{"compound": "clean amorphous InGaZnO4", "system": "surface O atom (bonded to Ga, Zn and In, and to Hf of the adsorbate; 1.7 Å below the adsorbate-free surface's top heavy atom) beside intact adsorbed Hf(NMe2)4, coverage 0.86 per nm²", "method": "r2SCAN ΔSCF on r2SCAN+rVV10 geometries", "remark": "its lab check passed, but had no case like this; one small patch, and a learned potential made the glass; partly dissociated, with a bond stretched by over 18%", "O 1s XPS peak position on a binding-energy scale zeroed at the adsorbate-free surface's vacuum level and calibrated with one measured line [eV]": 536.00, "O 1s binding energy shift relative to the substrate peak [eV]": -0.04, "initial-state contribution to the O 1s core-level shift relative to the substrate peak [eV]": 0.09, "O 1s final-state shift vs. the substrate line [eV]": -0.13}
{"compound": "gaseous ReO3Br", "system": "name: bromotrioxorhenium", "method": "binary-encounter-Bethe (BEB) theory on Hartree-Fock orbitals with an ωB97M-V threshold", "remark": "not checked against measurements; Hartree-Fock's electronic state may differ from DFT's", "electron-impact ionization rate constant (Maxwellian EEDF, Te = 2 eV) [m³/s]": 9.6e-17, "electron-impact ionization rate constant (Maxwellian EEDF, Te = 3 eV) [m³/s]": 1.1e-15, "electron-impact ionization rate constant (Maxwellian EEDF, Te = 5 eV) [m³/s]": 9.3e-15, "electron-impact ionization rate constant (Maxwellian EEDF, Te = 10 eV) [m³/s]": 5.8e-14}
{"compound": "Σ9 [1-10] (771)//(-5-57) asymmetrical tilt boundary in FCC Cu", "method": "RPBE", "remark": "the same calculation in r2SCAN missed its lab check; a lower structure may exist; may depend on the cell's size", "grain-boundary energy, γGB [J/m2]": 0.673}
{"compound": "Ge–Cl bond scission in Ge(OH)3-Cl by F⁻(aq)", "system": "3 further explicit waters, etchant at 1 mol/L, associative path", "method": "ωB97M-V/SMD//B3LYP-D4", "remark": "this method missed its lab check", "electronic energy ΔE of the prereaction complex referenced to the free reactants [kJ mol⁻¹]": -63.5, "TS1 electronic energy relative to the free reactants (Ge-F bond forms) [kJ mol⁻¹]": -53.9, "Eel(adduct intermediate) − Eel(separated reactants) [kJ mol⁻¹]": -94.1, "relative electronic energy of TS2 (Ge-Cl scission, separated reactants as zero) [kJ mol⁻¹]": -84.2, "electronic energy of the product complex relative to the isolated reactants [kJ mol⁻¹]": -94.7}
{"compound": "gaseous Si(CH3)3", "method": "ωB97X-D3(BJ)", "dipole moment [D]": 0.75}
{"compound": "decomposition of chemisorbed or physisorbed AlH2(CH2CHCH2) to surface-bound AlH(CH2CHCH2) and H on Al/Ir-terminated IrAl(110)", "method": "r2SCAN+rVV10//rev-vdW-DF2", "remark": "the same calculation in rev-vdW-DF2 missed its lab check", "apparent activation barrier, referenced to the gas-phase reactant [eV]": -4.12}
{"compound": "surface reaction CH3CH_ads → CH2CH_ads + H_ads on single-crystal Ru(10-11)", "method": "optB88-vdW//rev-vdW-DF2", "remark": "the same calculation in rev-vdW-DF2 missed its lab check", "energy barrier for the surface reaction from the adsorbed initial state [eV]": 0.43}
{"compound": "monoclinic Ga2O3", "system": "missing O atom, on the O site with 4 Ga neighbours at a mean 2.01 Å, net spin 0 μB at charge +2 and 1 μB at charge +1, in a metastable form at charge +1", "method": "DFT-HSE06", "remark": "one charge is never the lowest (negative U); from an extrapolated curve; such barriers missed their lab check, and real ones can be far lower", "classical activation energy for electron capture at charge +2, from the CC diagram [eV]": 0.09, "electron capture barrier from Marcus theory (initial charge state +2) [eV]": 0.11}
{"compound": "Bi-substituted polar orthorhombic ZrO2 with Bi on 18.8% of cation sites and 4.69% of the O sites vacant to compensate it", "system": "stress-free, one quasi-random Zr26Bi6O61 cell", "method": "DFT-HSE06", "remark": "not checked against measurements; a more distorted form of the stress-free polar phase is lower", "average high-frequency dielectric constant ε∞": 4.87}
{"compound": "GaSb", "space_group": "F-43m", "system": "antiphase boundary on (110), with 10×10²⁰ free electrons per cm³", "method": "DFT-r2SCAN", "remark": "not checked against measurements", "planar fault energy [mJ/m²]": 183}
{"compound": "amorphous HfO2 with 6.7 OH/nm²", "system": "inhibitor layer of butanethiol (bound by BuSH + OH* → C4H9S* + H2O), 1.19 nm² cell", "method": "rev-vdW-DF2//r2SCAN+rVV10", "remark": "r2SCAN+rVV10 missed its lab check on layers' densities and losses; one patch of a glass that a learned potential made", "differential adsorption reaction energy per molecule, 0 → 0.8 molecules/nm² (negative = exothermic) [eV]": -0.12, "differential adsorption reaction energy per molecule, 0.8 → 1.7 molecules/nm² (negative = exothermic) [eV]": -0.09, "differential adsorption reaction energy per molecule, 1.7 → 2.5 molecules/nm² (negative = exothermic) [eV]": -0.12, "differential adsorption reaction energy per molecule, 2.5 → 3.3 molecules/nm² (negative = exothermic) [eV]": -0.12, "differential adsorption reaction energy per molecule, 3.3 → 4.2 molecules/nm² (negative = exothermic) [eV]": 0.55}
{"compound": "4H-SiC (P63mc) with Sb on 6.25% of the C sites (3.0×10²¹ cm⁻³)", "system": "periodic array of neutral dopants, site beside 4 Si (hexagonal), at the undoped r2SCAN lattice, site symmetry 3m, no spin-orbit coupling", "method": "DFT-r2SCAN", "remark": "not checked against measurements; another form is close in energy, and other methods may prefer it; the valence band edge is ill-defined", "computed mean energy of the majority-spin Sb p level in the gap (above the valence band edge) [eV]": 1.06, "computed bottom of the majority-spin Sb p level in the gap (above the valence band edge) [eV]": 0.54, "computed top of the majority-spin Sb p level in the gap (above the valence band edge) [eV]": 1.77, "occupied fraction of the majority-spin Sb p-derived defect level in the energy gap [%]": 99, "share on Sb of the majority-spin Sb p level in the gap [%]": 42}
{"compound": "beta-Si3N4", "system": "interstitial O neighboring interstitial O, charge -1, C1 symmetry, atom: the defect's O with the longer distance to its nearest Si, with 2 Si as neighbours", "method": "DFT-r2SCAN", "∠(Si–O–Si) [deg]": 132}
{"compound": "gas-phase dissociative ionization e⁻ + HfEt(NMe2)2 → HfEt(NMe2)⁺ (rearranged) + NMe2 + 2 e⁻", "method": "ωB97M-V//ωB97X-D3(BJ)", "remark": "not checked against measurements", "thermochemical reaction threshold ΔE(0 K) [eV]": 9.68}
{"compound": "an extra K atom in silicon-rich hydrogenated amorphous silicon nitride (SiN:H) with 13% H", "system": "charge +1, mean over cells' lowest sites", "method": "DFT-r2SCAN", "remark": "this method missed its lab check; the glass is a bond-switching model", "shortest interatomic distance from K [Å]": 2.44}
{"compound": "Ba-substituted polar orthorhombic Hf0.5Zr0.5O2 with Ba on 3.12% of cation sites and 1.56% of the O sites vacant to compensate it", "system": "(111) film at -2% biaxial strain, one quasi-random Zr16Hf15BaO63 cell", "method": "DFT (LDA)", "remark": "not checked against measurements", "lattice parameter a [Å]": 5.172, "lattice parameter b [Å]": 4.965, "c [Å]": 5.000}
{"compound": "4H-SiC", "system": "interstitial Co, 4H polytype, charge +1, spin 1, about C3v symmetry, nucleus: C with 4 Si at 1.87 to 1.98 Å and 1 Co at 2.12 Å, 2.12 Å from the atom with the most spin, mean of 3 alike", "method": "DFT-HSE06", "¹³C isotropic hyperfine parameter a_iso [MHz]": 11.2, "¹³C anisotropic hyperfine parameter b (A∥ = a + 2b) [MHz]": 2.27, "net unpaired spin inside the atomic Voronoi polyhedron [electrons]": 0.009, "Ns↑ − Ns↓ in the atom's PAW sphere [electrons]": 0.003, "spin-up minus spin-down p occupation in the atom's PAW sphere [electrons]": 0.003}
{"compound": "electron-attachment-induced dissociation of gaseous CN into C⁻ and a neutral nitrogen atom", "system": "parent molecule: cyano radical", "method": "r2SCAN-D4//ωB97X-D3(BJ)", "remark": "not checked against measurements", "thermochemical reaction threshold ΔE(0 K) [eV]": 6.09}
{"compound": "gas-phase reaction SeMe(NHMe) → SeMe + NHMe", "method": "a collision-limit estimate on CCSD(T)//PBE0-D3(BJ)", "remark": "not checked against measurements", "log10 of an upper bound on the high-pressure rate constant in s⁻¹ at 200 °C": -5.9, "log10 of an upper bound on the high-pressure rate constant in s⁻¹ at 300 °C": -1.7, "log10 of an upper bound on the high-pressure rate constant in s⁻¹ at 400 °C": 1.2}
{"compound": "SiBrCl3 adsorbed on Si-terminated TaSi2(10-12)", "method": "detailed balance with unit sticking on r2SCAN+rVV10//rev-vdW-DF2", "remark": "the same calculation in rev-vdW-DF2 missed its lab check on binding energies", "log10 of the thermal desorption rate constant k_des in s⁻¹ at 200 °C": 12.3, "log10 of the thermal desorption rate constant k_des in s⁻¹ at 300 °C": 13.0, "log10 of the thermal desorption rate constant k_des in s⁻¹ at 400 °C": 13.4}
{"compound": "amorphous Al2O3 with 7.2 OH/nm²", "system": "reaction Mo(C6H6)2 → Mo(C6H6)* + C6H6 at a full inhibitor layer of bis(dimethylamino)dimethylsilane (bound by SiMe2(NMe2)2 + H* → SiC4H12N* + C2H7N; 1.8 per nm²), 1.11 nm² cell", "method": "rev-vdW-DF2//r2SCAN+rVV10", "remark": "not checked against measurements; a structure isn't fully relaxed; one patch of a glass that a learned potential made; the slab has a lower form", "ΔE_rxn (separated reactants → separated products) [eV]": 2.19}
{"compound": "the aqueous cleavage of the Si-N bond of Si(NH2)2F-NHSiH3 (a cluster model of silicon nitride) by water (helped by F⁻)", "system": "3 further explicit waters, etchant at 1 mol/L, associative path", "method": "ωB97M-V/SMD//B3LYP-D4", "remark": "this method missed its lab check; probably overstates the barrier, as another protonated group would leave first; ωB97M-V's Si-N barriers are far below those from measured etch rates", "ΔG‡ component at 25 °C from the electronic energy in vacuum [kJ mol⁻¹]": 94.9, "implicit-solvent correction to the activation free energy at 25 °C [kJ mol⁻¹]": -15.3, "contribution of the zero-point energy change to the free energy of activation at 25 °C [kJ mol⁻¹]": -10.6, "thermal enthalpy part of the Gibbs energy barrier at 25 °C [kJ mol⁻¹]": -2.0, "contribution of the entropy of activation to ΔG‡ at 25 °C (−TΔS‡) [kJ mol⁻¹]": 2.3}
{"compound": "gaseous Ir(PF3)2⁻", "system": "singlet, anion of: bis(trifluorophosphine)iridium", "method": "ωB97X-D3(BJ)", "distance from central Ir to ligand P [Å]": 2.089, "bond angle ∠(P–Ir–P) [deg]": 121}
{"compound": "gaseous InCl2(Me-amd)", "system": "name: dichloro(N,N'-dimethylacetamidinato)indium", "method": "ωB97M-V without VV10//ωB97X-D3(BJ)", "remark": "not checked against measurements", "mean electronic polarisability at zero frequency [Å^3]": 19.0}
{"compound": "bare W(110)", "system": "reaction HfCp2Me2 → Hf(C5H5)2Me* + Me* (HfCp2Me2 = bis(cyclopentadienyl)dimethylhafnium) at a full inhibitor layer of pyridine (bound by pyridine → C5H4N* + ½ H2; 4.7 per nm²), less one molecule per cell,, 1.48 nm² cell, gas at 10 Pa", "method": "transition-state theory on optB88-vdW//r2SCAN+rVV10", "remark": "not checked against measurements; an unconfirmed saddle; with estimated vibrations", "log10(k/s⁻¹) from the adsorbed state at 250 °C": -10.8}
{"compound": "pair of neutral O and Ar atoms in vacuum", "system": "lowest electronic state found, head-on collision, by centre-of-mass energy", "method": "scalar-relativistic Hartree-Fock", "remark": "not checked against measurements", "turning-point distance for a collision energy of 1 eV [Å]": 2.132, "turning-point distance for a collision energy of 3 eV [Å]": 1.804, "turning-point distance for a collision energy of 10 eV [Å]": 1.207, "turning-point distance for a collision energy of 30 eV [Å]": 0.970, "turning-point distance for a collision energy of 100 eV [Å]": 0.752, "turning-point distance for a collision energy of 300 eV [Å]": 0.557}
{"compound": "Yb-doped wurtzite AlN with Yb on 8.33% of cation sites", "system": "stress-free, one quasi-random Al44Yb4N48 cell, single domain", "method": "DFT-PBEsol", "remark": "the same calculation in r2SCAN+rVV10 missed its lab check", "piezoelectric coefficient d33 [pm/V]": 8.6, "piezoelectric coefficient d31 [pm/V]": -3.5, "piezoelectric coefficient d15 [pm/V]": -3.3, "film piezoelectric modulus d33,f under substrate clamping, along c [pm/V]": 5.94}
{"compound": "clean GaN:In (10-10) (one In on the closest like outermost-layer site not bonded to the site of interest)", "system": "reaction Ga(CH3)3(g) → Ga(CH3)2* + CH3* (dissociative adsorption; Ga(CH3)2 goes to the N atom and CH3 to the Ga atom) at two bonded surface atoms (bare Ga and bare N), 1.32 nm² cell", "method": "transition-state theory on r2SCAN+rVV10", "remark": "this method missed its lab check on barriers", "log10 of the rate constant in s⁻¹ from the adsorbed state at 700 °C": 12.4, "log10 of the rate constant in s⁻¹ from the adsorbed state at 900 °C": 12.4, "log10 of the rate constant in s⁻¹ from the adsorbed state at 1100 °C": 12.5}
{"compound": "wurtzite ZnO", "space_group": "P63mc", "system": "interstitial As", "method": "r2SCAN with HSE06 band edges", "remark": "a lower state may be missing; such peaks were too low in GaN", "luminescence band maximum for radiative capture of a hole by the defect with charge +1 [eV]": 1.03}
{"compound": "gaseous ZnMe(hmds)⁺", "system": "doublet, cation of: (bis(trimethylsilyl)amido)(methyl)zinc", "method": "ωB97X-D3(BJ)", "Hirshfeld partial charge on zinc [e]": 0.59, "Hirshfeld (stockholder) charge of the coordinated methyl group [e]": -0.12, "Hirshfeld charge on the bis(trimethylsilyl)amido ligand [e]": 0.53, "Zn Hirshfeld spin population": 0.04, "Hirshfeld spin population ρs(CH₃)": 0.00, "Hirshfeld spin population on the bis(trimethylsilyl)amido ligand": 0.96}
{"compound": "a shorted capacitor of tetragonal (P4mm) BaTiO3 (001) between SrO-ended SrRuO3(001) electrodes", "system": "17 cation planes thick, ending in TiO2, at -1% biaxial strain, cubic perovskite SrRuO3 strained to fit the film, abrupt single-domain model", "method": "r2SCAN+rVV10", "remark": "not checked against measurements; a band edge is near the Fermi level in r2SCAN+rVV10, so carriers may spill into the film", "out-of-plane polarization ratio P_mid-film/P_bulk [%]": 72}
{"compound": "gas-phase dipolar dissociation e⁻ + Fe(CO)2(NO) → Fe(CO)(NO)⁻ + CO⁺ + e⁻", "method": "PBE0-D3(BJ)//ωB97X-D3(BJ)", "remark": "not checked against measurements", "thermochemical reaction threshold ΔE(0 K) [eV]": 14.10}